Computed values

With HSE06 on r²SCAN+rVV10 geometries, we obtain for Pca2₁ Hf<sub>0.5</sub>Zr<sub>0.5</sub>O<sub>2</sub> ((101)-oriented film at +2% epitaxial strain, biaxial, one Hf<sub>16</sub>Zr<sub>16</sub>O<sub>64</sub> special quasirandom structure, uniform switching through the Pbcm phase, oxygen ions passing through the cation planes) (remark: not checked against measurements) a polarization switching barrier of 211.2 meV per formula unit.
Calculations on wurtzite GaN co-doped with Mg (16.7% of cation sites) and Ta (8.33% of cation sites) (stress-free, single Ga<sub>36</sub>Mg<sub>8</sub>Ta<sub>4</sub>N<sub>48</sub> special quasirandom structure, collective polarization reversal through the hexagonal-BN-like intermediate) with DFT-r2SCAN (remark: not checked against measurements) yield a polarization switching barrier of 329.5 meV per formula unit, an energy difference between the reversed and initial states at fixed dopant positions of 4.6 meV per formula unit and a spontaneous polarisation along c, taken as half the switched charge of 128.5 μC/cm2.
With DFT-r2SCAN, we obtain for anion-doped polar o-ZrO<sub>2</sub> with 3.12% of the anion sites occupied by N and 1.56% of the O sites vacant as charge compensation ((111) film at -2% biaxial strain, Zr32O61N2 cell, lowest unconstrained path found for polarization reversal in 32 formula units) (remark: not checked against measurements) a polarization switching barrier of 23.6 meV per formula unit.
With HSE06 on r²SCAN+rVV10 geometries, we obtain for beryllium-doped Hf<sub>0.5</sub>Zr<sub>0.5</sub>O<sub>2</sub> in the polar Pca2_1 phase, Be on 3.12% of cation sites with compensating V_O on 1.56% of O sites ((001)-oriented film at +2% epitaxial strain, biaxial, one Zr<sub>16</sub>Hf<sub>15</sub>BeO<sub>63</sub> special quasirandom structure, uniform switching through the Pbcm phase, oxygen ions passing through the cation planes) (remark: not checked against measurements) a polarization switching barrier of 182.9 meV per formula unit.
Calculations on wurtzite AlN with B on 16.7% of the cation sites and Lu on 16.7% of the cation sites (stress-free, one quasi-random Al32B8Lu8N48 cell, lowest unconstrained path found for polarization reversal in 48 formula units) with DFT-PBEsol (remark: not checked against measurements) yield a polarization switching barrier of 47.0 meV per formula unit.
Calculations on neodymium-doped HfO<sub>2</sub> in the polar Pca2_1 phase, Nd on 6.25% of cation sites with compensating V_O on 1.56% of O sites ((111) epitaxial film, biaxial strain of 0%, alloy modelled by one Hf<sub>30</sub>Nd<sub>2</sub>O<sub>63</sub> SQS, spatially uniform switching via a tetragonal structure) with DFT-PBEsol (remark: not checked against measurements; the tetragonal structure is distorted) yield a polarization switching barrier of 60.5 meV per formula unit, an energy difference between the reversed and initial states at fixed dopant positions of 31.5 meV per formula unit and a spontaneous polarisation along c, taken as half the switched charge of 48.8 μC/cm2.
Calculations on scandium-doped HfO<sub>2</sub> in the polar Pca2_1 phase, Sc on 6.25% of cation sites with compensating V_O on 1.56% of O sites ((111) epitaxial film, biaxial strain of -1%, alloy modelled by one Hf<sub>30</sub>Sc<sub>2</sub>O<sub>63</sub> SQS, spatially uniform switching where the spacer layers turn polar and the polar layers turn into spacers) with HSE06 on r²SCAN+rVV10 geometries (remark: not checked against measurements) yield a polarization switching barrier of 65.1 meV per formula unit.
With DFT (LDA), we obtain for wurtzite AlN co-doped with Hf on 2.08% of cation sites and C on 2.08% of anion sites (stress-free, single Al<sub>47</sub>HfCN<sub>47</sub> special quasirandom structure, collective polarization reversal through the hexagonal-BN-like intermediate) (remark: not checked against measurements) a polarization switching barrier of 183.1 meV per formula unit, an energy difference between the reversed and initial states at fixed dopant positions of 3.4 meV per formula unit and a spontaneous polarisation along c, taken as half the switched charge of 133.2 μC/cm2.
With DFT-PBEsol, we obtain for polar orthorhombic (Pca21) HfO<sub>2</sub> with La on 6.25% of the cation sites and compensating vacancies on 1.56% of the O sites, with the dopants filling adjacent cation planes in turn, normal to the polar phase's b axis (mechanically free, Hf<sub>30</sub>La<sub>2</sub>O<sub>63</sub> cell, homogeneous polarization reversal along the pathway through the tetragonal polymorph) (remark: not checked against measurements; the tetragonal structure is distorted) a polarization switching barrier of 68.1 meV per formula unit, an energy difference between the reversed and initial states at fixed dopant positions of 23.2 meV per formula unit and a spontaneous polarisation along c, taken as half the switched charge of 48.6 μC/cm2.
With HSE06 on r²SCAN+rVV10 geometries, we obtain for the polar Pca2₁ phase of ZrO<sub>2</sub> with 6.25 cat.% Y and Cl on 3.12% of anion sites (σ = 0, Zr<sub>30</sub>Y<sub>2</sub>O<sub>62</sub>Cl<sub>2</sub> SQS (one configuration), homogeneous P reversal through P4_2/nmc) (remark: not checked against measurements) a polarization switching barrier of 65.4 meV per formula unit.